monoclinic In4AsNSb2 (Pm); r2SCAN; transverse sound velocity v_t of the polycrystalline aggregate 2.008 km s⁻¹; Debye temperature from elastic wave velocities 221.2 K
cubic V4Co4Si3Ge (P-43m); PBEsol; transverse sound velocity v_t of the polycrystalline aggregate 4.126 km s⁻¹; Debye temperature from elastic wave velocities 582.0 K
monoclinic Cd4ZnSeTe4 (Cm); PBEsol; transverse sound velocity v_t of the polycrystalline aggregate 1.654 km s⁻¹; Debye temperature from elastic wave velocities 175.0 K
monoclinic K3NaAg2SbBi (Pm); SevenNet-l3i5 (machine-learned potential); transverse sound velocity v_t of the polycrystalline aggregate 1.272 km s⁻¹; Debye temperature from elastic wave velocities 130.0 K